K2NbCl2Br4 [C2/m, #12], at 1.5 GPa by DFT (PBEsol) -> electronic density of states near the Fermi level (within about 0.2 eV) 0.887 states/eV per atom
MnFe [Cmmm, #65], under biaxial strain of +1.2% in the (010) plane by r2SCAN meta-GGA (remark: doubtful: it relaxed to a cell whose proportions differ from the given one's by over 8%) -> electronic density of states near the Fermi level (within about 0.2 eV) 0.717 states/eV per atom, spin polarisation of the electronic states near the Fermi level -56.83 %, highest spin magnetic moment among all atomic sites 3.669 μ_B, energy relative to the unstrained structure 10.47 meV/atom, mean in-plane normal stress in the tension-positive convention -2.722 GPa
Nb2GaC [R-3m, #166] by HSE06 hybrid DFT -> electronic density of states near the Fermi level (within about 0.2 eV) 0.365 states/eV per atom, average Fermi velocity 5.787 10⁵ m/s
Ru2NiAgAl6 [Amm2, #38] by HISS -> electronic density of states near the Fermi level (within about 0.2 eV) 0.093 states/eV per atom